DFT results

La₄NP₂Bi (Cmcm)
functional: PBEsol
calculated energy gap: 0.00 eV

Sc₄Rh₈Zn₂InGe (C2/m)
functional: r2SCAN+SOC
calculated energy gap: 0.00 eV

Zr2N2O (I4/mmm), (101) surface, 11.3 Å film
functional: LDA
calculated energy gap: 1.94 eV

Zr₂Ti₂C₃N (R3̄m), (112̄0) slab, 6.3 Å thick film
functional: PBEsol
calculated energy gap: 0.00 eV

TaTiMoPt (I4/mmm)
functional: LDA
calculated energy gap: 0.00 eV

BaBe₂N₂ (I4/mcm), (101) slab, 4.7 Å thick film
functional: HSE06
calculated energy gap: 2.32 eV

LiSrBi (P4/nmm), (100) slab, 4.8 Å thick film
functional: HSE06
calculated energy gap: 0.82 eV

niobium tetrafluoride (I4/mmm), nanosheet, 1-layer
functional: optPBE-vdW
calculated energy gap: 0.00 eV

Rh₂Si (Pnma)
functional: HSE06
calculated energy gap: 0.00 eV

K₂Li₂SnTe₄, (110)-oriented slab, ≈9-Å-thick layer with the outermost Te substituted by Se, indices in the ordered crystal's lattice basis
functional: PBEsol
calculated energy gap: 1.51 eV

mercury polonide (P3₁21), (101̄0) slab, 13.3 Å thick film
functional: rev-vdW-DF2
calculated energy gap: 0.24 eV

Ga₄TeSe₂S (P2/m)
functional: evGW0@r2SCAN
remark: doubtful: the step to a band edge, which was taken from another method's bands, may not hold here
calculated energy gap: 1.93 eV

TaFeGe (P6₃mc)
functional: HSE06
calculated energy gap: 0.00 eV

Au₅Zn₄Ge (P4/mmm), (110) slab, 4.5 Å thick film
functional: HSE06
calculated energy gap: 0.00 eV

MgHg₃SeTe₃ (R3m), (112̄0) slab, 4.5 Å thick film
functional: HISS
calculated energy gap: 2.48 eV

MnPt₂Cu₆ (C2/m), (100) slab, 5.3 Å thick film
functional: LDA
remark: not the ground state
calculated energy gap: 0.00 eV

Cu₃AgO₄ (Pmmm)
functional: HSE06
remark: doubtful: a missing or small moment may come from starting with too little spin, or none
calculated energy gap: 0.00 eV

RhCo₃Ni₂Al₆ (C2/m), (001) slab, 18.3 Å thick film
functional: HSEsol
calculated energy gap: 0.00 eV

Ba4AgAuO4F2 (C2/m)
functional: HSE06
calculated energy gap: 3.78 eV

Al4SeS5 (Cm)
functional: HSE06+D3(BJ)
calculated energy gap: 3.24 eV

Cu2ZnAl2 (Pmmn), (100) surface, 8.1 Å film
functional: HISS
calculated energy gap: 0.00 eV

SrCuP (P6̄m2), (112̄0) slab, 6.1 Å thick film
functional: HSE06
calculated energy gap: 0.89 eV

SnGeS₄ (I4̄)
functional: HSE06
calculated energy gap: 3.40 eV

MnAu₂Ga (Fm3̄m), (110) slab, 6.7 Å thick film
functional: PBEsol+DMFT
calculated energy gap: 0.00 eV